Computed values

| Formula | Space group | System | Theory | net atomic charge of Ir from Bader analysis, lowest-energy state [e] | Magnetic moment of the iridium atom in the minimum-energy configuration [μB] | Defect-induced volume change upon relaxation, lowest-energy state [Å³] | Closest Ir-N contact in the lowest-energy structure [Å] |
|---|---|---|---|---|---|---|---|
| niobium nitride NbN | P$\bar{6}$m2 | vacancy-mediated iridium diffusion, on Nb's site, paired with a vacancy of Nb | r²SCAN | 0.33 | 0 | -3.0 | 1.95 |